Calculations on Sc3SiC in Pm-3m, #221 (wavelength: 365, thickness: 10) with r2SCAN, for the best-conducting or the mean polarisation yield a ħω_p of the lowest plasmon (most conductive polarisation or polarisation average) of 0.67 eV and a photon energy at which the interband ε_2 reaches 1 for the best-conducting or the mean polarization of 0.85 eV.